DFT results

Sr(NH2)2 (P21/c) by r2SCAN+rVV10 -> formation energy -0.67 eV per atom [observed: Sr(NH2)2 (I41/amd): formation enthalpy = -83.2 kcal/mol (298 K)]
CaGaC3 (Pmmm, No. 47) by r2SCAN -> formation energy 0.03 eV per atom
Ca2SnO4 (Pbam, No. 55) by HSE06 -> formation energy -2.53 eV per atom
Cs2Hg3SiTe6 (C2/c, No. 15) by r2SCAN -> formation energy -0.53 eV per atom
NiCu4Zn4 (I4/mmm, No. 139) by r2SCAN -> formation energy -0.10 eV per atom
AsTeI (R3m, No. 160) by HSE06+D3 -> formation energy -0.10 eV per atom
WNiB (Pnma, No. 62) by PBEsol -> formation energy -0.42 eV per atom
Sn3As4 (I-42m, No. 121) by r2SCAN+rVV10 -> formation energy -0.07 eV per atom
Na4ZnP2 (R-3m, No. 166) by r2SCAN+rVV10 -> formation energy -0.49 eV per atom
YScTe2Se2 (P2_1/c, No. 14) by r2SCAN -> formation energy -1.52 eV per atom
Sr4Al2Ir2SbAsO6 (Pc, No. 7) by r2SCAN -> formation energy -2.38 eV per atom
Hf3CoRh2Bi3 (Imm2) by r2SCAN -> formation energy -0.59 eV per atom
NiW2O6 (P42/mnm) by r2SCAN+U -> formation energy -1.96 eV per atom
HgGaAlSiAs4 (Pc) by HSE06 -> formation energy -0.29 eV per atom
BaLaHfIrS6 (P2_1, No. 4) by HSEsol -> formation energy -1.72 eV per atom
2H-VS2 (P6_3/mmc, No. 194) by HSE06 -> formation energy -1.03 eV per atom
LaAs3O6 (P4_332, No. 212) by HSE06 -> formation energy -1.76 eV per atom
BN (Amm2, No. 38) by r2SCAN -> formation energy -1.22 eV per atom [observed: BN (phase not stated): formation enthalpy = -1.317 eV/atom (298 K)]
LiLu2AgMg8S12 (P2/m) by r2SCAN -> formation energy -1.69 eV per atom
ScSnSe3 (P-31m) by r2SCAN+rVV10 -> formation energy -1.07 eV per atom
stannite Cu2CdGeSe4 (I-42m) by r2SCAN -> formation energy -0.42 eV per atom
Li3UF6 (P2_1/m, No. 11) by r2SCAN+U -> formation energy -3.48 eV per atom
KBaTiNbO6 (R3m, No. 160) by r2SCAN -> formation energy -3.09 eV per atom
PbSb2Te4 (R-3m, No. 166) by r2SCAN+rVV10 -> formation energy -0.23 eV per atom
TiTa4AlGe2 (I4/mcm, No. 140) by r2SCAN -> formation energy -0.45 eV per atom
Heusler Ru2TaGa (Fm-3m, No. 225) by r2SCAN -> formation energy -0.66 eV per atom
HfTa3C2N2 (P4/mmm, No. 123) by PBEsol -> formation energy -1.05 eV per atom
CdGeTe2 (P3m1, No. 156) by r2SCAN+rVV10 -> formation energy -0.23 eV per atom
TaGe2P4 (R3m, No. 160) by r2SCAN+D4 -> formation energy -0.25 eV per atom
Fe3Co3Ni2 (P4mm) by r2SCAN -> formation energy -0.12 eV per atom
CH (R-3m, No. 166) by rev-vdW-DF2 -> formation energy -0.10 eV per atom
HfOsAs (P31m, No. 157) by r2SCAN+rVV10 -> formation energy -0.64 eV per atom